PBEsol predicts that the band of the O-H stretch of hydrogen-bonded OH bonded to Ge (mixed with the O-H stretch of hydrogen-bonded OH bonded to Si; the lower in wavenumber of 2 such; one mode per cell) at the reacting site before the step Ge-O-H* + HfCl4 → Ge-O-HfCl3* + HCl (earlier: GeCl4 binds at O-H and loses Cl as HCl, then H2O replaces the grafted group's Cl with OH, releasing HCl (three times)) on SiO2(101) (α-cristobalite, 4.9 single silanols/nm²) (1.6 nm² per periodic cell) (remark: not checked against measurements; rough, from few k-points) has a total in-plane IR intensity per cell (both components added) of 540 km/mol.